DFT results

[DFT (PBEsol)] α-cristobalite SiO2(101) with 4.9 single silanols per nm², band of the antisymmetric Si-O stretch of O bonded to two Si (one mode per cell) at the reacting site after the step O-H* + Si(nPr)Cl3 → O-Si(nPr)Cl2* + HCl, 1.6 nm² cell (remark: not checked against measurements; the product may have lower forms; rough, from few k-points): infrared intensity (per cell, summed over both in-plane directions) = 7.5 km/mol
[DFT (PBEsol)] Si(001)-(2×1):H surface, band of the scissor of BH2 bonded to two Si (one mode per cell) at the reacting site after the step BH3(g) + H* → BH2* + H2(g) (at a surface Si atom), supercell cross-section 2.4 nm² (remark: not checked against measurements; the product may have lower forms; rough, from few k-points): infrared intensity (per cell, summed over both in-plane directions) = 25 km/mol
[rev-vdW-DF2] β-Si₃N₄(0001) surface terminated with 6.0 NH₂ and 6.0 NH per nm², band of the bend of NH bonded to Mo and N (the lower in wavenumber of 2 such; one mode per cell) at the reacting site after the step N-MoF5* + N2H4 → N-MoF4(NHNH2)* + HF (earlier: MoF6 binds at N-H and loses F as HF; one surface proton had also moved), supercell cross-section 1.5 nm² (remark: not checked against measurements; the product may have lower forms; less sure, as it couples to atoms that were held): infrared intensity (per cell, field normal to the surface) = 0.9 km/mol
[r2SCAN+rVV10] hydroxyl-terminated α-Al₂O₃(0001) (15.3 μ-OH/nm²), band of the Hf-O stretch of O bonded to two Al and Hf (mixed with the skeletal bend at Al bonded to six O; Al-O stretch of O bonded to two Al and Hf; one mode per cell) at the reacting site after the step O-HfCl3* + H2O → O-HfCl2(OH)* + HCl (earlier: HfCl4 binds at O-H and loses Cl as HCl), supercell cross-section 1.4 nm² (remark: not checked against measurements; the product may have lower forms): infrared intensity (per cell, field normal to the surface) = 100 km/mol
[HSE06-D3(BJ)] AlN(101̄0) slab with a single H adsorbed on every top-layer N and a single NH₂ on every top-layer Al, band of the rock of NH2 bonded to Al (mixed with the wag of NH2 bonded to Al; the higher in wavenumber of 2 such; one mode per cell) at the reacting site after the step N-H* + HfCl4 → N-HfCl3* + HCl, supercell cross-section 0.9 nm² (remark: not checked against measurements; the product may have lower forms): infrared intensity (per cell, field normal to the surface) = 1.3 km/mol
[rev-vdW-DF2] hydroxylated (1̄11) surface of monoclinic HfO₂ with 2.3 terminal OH/nm² and 2.3 bridging OH/nm², band of the antisymmetric Hf-O stretch of OH bonded to two Hf (mixed with the skeletal bend at Hf bonded to seven O; one mode per cell) at the reacting site after the step O-H* + HfI4 → O-HfI3* + HI, supercell cross-section 1.3 nm² (remark: not checked against measurements; the product may have lower forms; less sure, as it couples to atoms that were held): infrared intensity (per cell, field normal to the surface) = 1.2 km/mol
[DFT (PBEsol)] hydroxylated h-La₂O₃(0001) slab carrying 10.0 OH groups per nm², band of the bend of OH bonded to three La (mixed with the skeletal bend at OH bonded to three La; antisymmetric La-O stretch of OH bonded to three La; the 6th highest in wavenumber of 6 such; 10 modes per cell), supercell cross-section 1.2 nm² (remark: not checked against measurements; one of several forms of this termination; less sure, as it couples to atoms that were held; rough, from few k-points): infrared intensity (per cell, summed over both in-plane directions) = 1000 km/mol
[r2SCAN+rVV10] pristine Ru(0001), band of the C-H stretch of CH3 bonded to N (the highest in wavenumber of 5 such; one mode per cell) at the reacting site after the step Hf(NMe2)4 → Hf(NMe2)3* + NMe2*, supercell cross-section 1.0 nm² (remark: not checked against measurements; the product may have lower forms): infrared intensity (per cell, field normal to the surface) = 1.6 km/mol